[rev-vdW-DF2] Pb₅SeTe₄ in #139: atomic volume = 35.0 Å^3/atom
[DFT-LDA] ZrSi₂O₆ in #21: atomic volume = 16.7 Å^3/atom